Calculated properties

Formula, System, Method, Remark, d_min(H_ads-C_surf) [Å]
"atomic H adsorbed on 4H-SiC(0001), with one H on each top Si atom", coverage 1.02 per nm², r2SCAN+rVV10, "at best metastable, as a reacted form is lower in r2SCAN+rVV10; a bond of the surface opens", 1.10
atomic H adsorbed on bare TiC(100), coverage 0.82 per nm², RPBE, -, 1.13